DFT results

We ran r2SCAN shifted to the HSE06 gap on tetragonal Er4Si2O7S3 (I4_1/amd, No. 141) and found that its refractive index in the long-wavelength limit is 2.16, its high-frequency dielectric constant ε∞ is 4.65, its 589 nm refractive index is 2.22, its long-wavelength refractive-index anisotropy is 0.007, its birefringence at 589 nm is 0.010 and its Abbe number is 24.
We ran r2SCAN shifted to the HSE06 gap on monoclinic Li6Gd(BO3)3 (P2_1/c, No. 14) and found that its refractive index in the long-wavelength limit is 1.61, its high-frequency dielectric constant ε∞ is 2.60, its 589 nm refractive index is 1.63, its long-wavelength refractive-index anisotropy is 0.053, its birefringence at 589 nm is 0.054 and its Abbe number is 70.
We ran r2SCAN+rVV10 shifted to the HSE06 gap on monoclinic Fr2Na3Br5 (C2/m, No. 12) and found that its refractive index in the long-wavelength limit is 1.68, its high-frequency dielectric constant ε∞ is 2.83, its 589 nm refractive index is 1.71, its long-wavelength refractive-index anisotropy is 0.006, its birefringence at 589 nm is 0.007 and its Abbe number is 36.
When tetragonal Li4PuO5 (I4/m, No. 87) is calculated with r2SCAN shifted to the HSE06 gap, the refractive index in the long-wavelength limit is 2.04, the high-frequency dielectric constant ε∞ is 4.14, the 589 nm refractive index is 2.10, the long-wavelength refractive-index anisotropy is 0.163, the birefringence at 589 nm is 0.177 and the Abbe number is 22.
When monoclinic Cs2NaLi2I5 (C2/m, No. 12) is calculated with r2SCAN shifted to the HSE06 gap with spin–orbit coupling, the refractive index in the long-wavelength limit is 1.81, the high-frequency dielectric constant ε∞ is 3.29, the 589 nm refractive index is 1.86, the long-wavelength refractive-index anisotropy is 0.007, the birefringence at 589 nm is 0.008 and the Abbe number is 26.
We ran r2SCAN shifted to the HSE06 gap on monoclinic LiGeVO5 (P2_1/m, No. 11) and found that its refractive index in the long-wavelength limit is 1.94, its high-frequency dielectric constant ε∞ is 3.78, its 589 nm refractive index is 2.00, its long-wavelength refractive-index anisotropy is 0.101, its birefringence at 589 nm is 0.126 and its Abbe number is 22.
When triclinic V4O3F9 (P1, No. 1) is calculated with r2SCAN+U shifted to the HSE06 gap, the refractive index in the long-wavelength limit is 1.82, the high-frequency dielectric constant ε∞ is 3.32, the 589 nm refractive index is 1.90, the long-wavelength refractive-index anisotropy is 0.497, the birefringence at 589 nm is 0.607 and the Abbe number is 10.
When tetragonal BaCu2Te2 (I4/mmm, No. 139) is calculated with r2SCAN+rVV10 shifted to the HSE06 gap, the refractive index in the long-wavelength limit is 3.26, the high-frequency dielectric constant ε∞ is 10.6, the 589 nm refractive index is 3.54, the long-wavelength refractive-index anisotropy is 0.010, the birefringence at 589 nm is 0.729 and the lowest photon energy with direct absorption coefficient α_dir ≥ 1 μm⁻¹ is 0.89 eV.
When tetragonal Cs3Ca2At2Br5 (I4/mmm, No. 139) is calculated with r2SCAN+rVV10 shifted to the HSE06 gap, the refractive index in the long-wavelength limit is 1.80, the high-frequency dielectric constant ε∞ is 3.25, the 589 nm refractive index is 1.85, the long-wavelength refractive-index anisotropy is 0.022, the birefringence at 589 nm is 0.025 and the Abbe number is 26.
We ran r2SCAN+rVV10 shifted to the HSE06 gap on trigonal W2MoSe4S2 (P3m1, No. 156) and found that its refractive index in the long-wavelength limit is 3.42, its high-frequency dielectric constant ε∞ is 11.7, its 589 nm refractive index is 4.21, its long-wavelength refractive-index anisotropy is 0.738, its birefringence at 589 nm is 1.492 and its lowest photon energy with direct absorption coefficient α_dir ≥ 1 μm⁻¹ is 1.89 eV.
When rhombohedral KCuAl2Cl8 (R-3, No. 148) is calculated with r2SCAN+rVV10 shifted to the HSE06 gap, the refractive index in the long-wavelength limit is 1.70, the high-frequency dielectric constant ε∞ is 2.90, the 589 nm refractive index is 1.72, the long-wavelength refractive-index anisotropy is 0.007, the birefringence at 589 nm is 0.008 and the Abbe number is 49.
We ran r2SCAN shifted to the HSE06 gap on CaTi(SO4)3 (R3c) and found that its refractive index in the long-wavelength limit is 1.69, its high-frequency dielectric constant ε∞ is 2.86, its 589 nm refractive index is 1.74, its long-wavelength refractive-index anisotropy is 0.006, its birefringence at 589 nm is 0.007 and its Abbe number is 21.
When tetragonal KNa2MnS4 (I-42m, No. 121) is calculated with r2SCAN+rVV10 shifted to the HSE06 gap, the refractive index in the long-wavelength limit is 2.32, the high-frequency dielectric constant ε∞ is 5.37, the 589 nm refractive index is 3.09, the long-wavelength refractive-index anisotropy is 0.053, the birefringence at 589 nm is 0.175 and the lowest photon energy with direct absorption coefficient α_dir ≥ 1 μm⁻¹ is 2.01 eV.
We ran r2SCAN shifted to the HSE06 gap with spin–orbit coupling on Sr2AcPaSb4 (P2/m) and found that its refractive index in the long-wavelength limit is 3.91, its high-frequency dielectric constant ε∞ is 15.3, its 589 nm refractive index is 3.11, its long-wavelength refractive-index anisotropy is 0.391, its birefringence at 589 nm is 0.331 and its lowest photon energy with direct absorption coefficient α_dir ≥ 1 μm⁻¹ is 0.51 eV.
We ran r2SCAN+U shifted to the HSE06 gap on Na2FeTcF8 (Cmmm) and found that its refractive index in the long-wavelength limit is 1.53, its high-frequency dielectric constant ε∞ is 2.34, its 589 nm refractive index is 1.55, its long-wavelength refractive-index anisotropy is 0.081, its birefringence at 589 nm is 0.104 and its lowest photon energy with direct absorption coefficient α_dir ≥ 1 μm⁻¹ is 3.58 eV.
We ran r2SCAN+rVV10 shifted to the HSE06 gap on C4H16B5NO11 (P1) and found that its refractive index in the long-wavelength limit is 1.49, its high-frequency dielectric constant ε∞ is 2.23, its 589 nm refractive index is 1.50, its long-wavelength refractive-index anisotropy is 0.044, its birefringence at 589 nm is 0.045 and its Abbe number is 83.
We ran r2SCAN+rVV10 shifted to the HSE06 gap on rhombohedral TbH2I (R-3m, No. 166) and found that its refractive index in the long-wavelength limit is 2.42, its high-frequency dielectric constant ε∞ is 5.84, its 589 nm refractive index is 2.61, its long-wavelength refractive-index anisotropy is 0.087, its birefringence at 589 nm is 0.188 and its lowest photon energy with direct absorption coefficient α_dir ≥ 1 μm⁻¹ is 2.66 eV.
When Li4DyHo3S8 (R-3m) is calculated with r2SCAN shifted to the HSE06 gap, the refractive index in the long-wavelength limit is 2.33, the high-frequency dielectric constant ε∞ is 5.42, the 589 nm refractive index is 2.44, the long-wavelength refractive-index anisotropy is 0.097, the birefringence at 589 nm is 0.119 and the Abbe number is 15.
When tetragonal Ba5Bi3F (I4/mcm, No. 140) is calculated with r2SCAN+rVV10 shifted to the HSE06 gap, the refractive index in the long-wavelength limit is 3.23, the high-frequency dielectric constant ε∞ is 10.5, the 589 nm refractive index is 3.67, the long-wavelength refractive-index anisotropy is 0.152, the birefringence at 589 nm is 0.584 and the lowest photon energy with direct absorption coefficient α_dir ≥ 1 μm⁻¹ is 1.06 eV.
When triclinic ThS2Br2 (P-1, No. 2) is calculated with r2SCAN+rVV10 shifted to the HSE06 gap, the refractive index in the long-wavelength limit is 2.10, the high-frequency dielectric constant ε∞ is 4.39, the 589 nm refractive index is 2.17, the long-wavelength refractive-index anisotropy is 0.129, the birefringence at 589 nm is 0.144 and the Abbe number is 20.
We ran r2SCAN+rVV10 shifted to the HSE06 gap on monoclinic HgPu2Br6 (C2/m, No. 12) and found that its refractive index in the long-wavelength limit is 1.92, its high-frequency dielectric constant ε∞ is 3.68, its 589 nm refractive index is 2.11, its long-wavelength refractive-index anisotropy is 0.075, its birefringence at 589 nm is 0.184 and its lowest photon energy with direct absorption coefficient α_dir ≥ 1 μm⁻¹ is 2.10 eV.
When monoclinic Ca2Zr3O8 (C2/m, No. 12) is calculated with r2SCAN shifted to the HSE06 gap, the refractive index in the long-wavelength limit is 1.91, the high-frequency dielectric constant ε∞ is 3.64, the 589 nm refractive index is 1.94, the long-wavelength refractive-index anisotropy is 0.096, the birefringence at 589 nm is 0.102 and the Abbe number is 40.
We ran r2SCAN+rVV10 shifted to the HSE06 gap on C8H6N6NiZn (C2/c) and found that its refractive index in the long-wavelength limit is 1.63, its high-frequency dielectric constant ε∞ is 2.65, its 589 nm refractive index is 1.65, its long-wavelength refractive-index anisotropy is 0.176, its birefringence at 589 nm is 0.184 and its Abbe number is 42.
When orthorhombic Fr2ThF6 (Immm, No. 71) is calculated with r2SCAN shifted to the HSE06 gap with spin–orbit coupling, the refractive index in the long-wavelength limit is 1.54, the high-frequency dielectric constant ε∞ is 2.36, the 589 nm refractive index is 1.55, the long-wavelength refractive-index anisotropy is 0.008, the birefringence at 589 nm is 0.009 and the Abbe number is 78.
We ran r2SCAN+rVV10 shifted to the HSE06 gap on NaSn(C2O4)F·H2O (P-1) and found that its refractive index in the long-wavelength limit is 1.70, its high-frequency dielectric constant ε∞ is 2.89, its 589 nm refractive index is 1.74, its long-wavelength refractive-index anisotropy is 0.241, its birefringence at 589 nm is 0.266 and its Abbe number is 25.
When LaWO4Br (C2/m) is calculated with r2SCAN shifted to the HSE06 gap, the refractive index in the long-wavelength limit is 1.91, the high-frequency dielectric constant ε∞ is 3.63, the 589 nm refractive index is 1.95, the long-wavelength refractive-index anisotropy is 0.123, the birefringence at 589 nm is 0.136 and the Abbe number is 31.
When monoclinic Pb2ScInBr8 (P2/m, No. 10) is calculated with r2SCAN shifted to the HSE06 gap with spin–orbit coupling, the refractive index in the long-wavelength limit is 2.20, the high-frequency dielectric constant ε∞ is 4.84, the 589 nm refractive index is 2.42, the long-wavelength refractive-index anisotropy is 0.099, the birefringence at 589 nm is 0.186 and the lowest photon energy with direct absorption coefficient α_dir ≥ 1 μm⁻¹ is 2.31 eV.
When tetragonal Ba2HfSe4 (I4/mmm, No. 139) is calculated with r2SCAN+rVV10 shifted to the HSE06 gap, the refractive index in the long-wavelength limit is 2.67, the high-frequency dielectric constant ε∞ is 7.10, the 589 nm refractive index is 3.06, the long-wavelength refractive-index anisotropy is 0.072, the birefringence at 589 nm is 0.090 and the lowest photon energy with direct absorption coefficient α_dir ≥ 1 μm⁻¹ is 1.47 eV.
We ran r2SCAN+U shifted to the HSE06 gap on MnTi2O5 (Cmcm) and found that its refractive index in the long-wavelength limit is 2.21, its high-frequency dielectric constant ε∞ is 4.89, its 589 nm refractive index is 2.32, its long-wavelength refractive-index anisotropy is 0.146, its birefringence at 589 nm is 0.183 and its Abbe number is 13.
When CaBi2B4O10 (P-1) is calculated with r2SCAN shifted to the HSE06 gap with spin–orbit coupling, the refractive index in the long-wavelength limit is 1.93, the high-frequency dielectric constant ε∞ is 3.74, the 589 nm refractive index is 1.98, the long-wavelength refractive-index anisotropy is 0.066, the birefringence at 589 nm is 0.071 and the Abbe number is 27.
When tetragonal Cs2KSr2Cl7 (I4/mmm, No. 139) is calculated with r2SCAN+rVV10 shifted to the HSE06 gap, the refractive index in the long-wavelength limit is 1.58, the high-frequency dielectric constant ε∞ is 2.49, the 589 nm refractive index is 1.60, the long-wavelength refractive-index anisotropy is 0.006, the birefringence at 589 nm is 0.006 and the Abbe number is 46.
We ran r2SCAN shifted to the HSE06 gap on cubic Cs2PdCdH6 (Fm-3m, No. 225) and found that its refractive index in the long-wavelength limit is 2.52, its high-frequency dielectric constant ε∞ is 6.36, its 589 nm refractive index is 3.65, its lowest photon energy with direct absorption coefficient α_dir ≥ 1 μm⁻¹ is 1.99 eV, its calculated blueshift of the absorption onset from the bandgap is 0.00 eV and its lowest photon energy with direct absorption coefficient α_dir ≥ 10 μm⁻¹ is 2.07 eV.